r²SCAN predicts that LiMgAlH6 in P-42_1m, no. 113 has a ρ_calc of 1.31 g/cm³ and a cohesive energy of the solid of 2.55 eV/atom.
r²SCAN gives ordered Ba0.5Sr0.5ThO3 in R32, no. 155 a net spin moment of 0.00 μB/atom.
r²SCAN predicts that Cs2OsI6 in I4/mmm, no. 139 has a theoretical smallest valence-to-conduction band separation at the same k-point of 0.38 eV.
r²SCAN predicts that Mo4TcGeB2 in I4/mcm, no. 140 has a net spin moment of 0.00 μB/atom.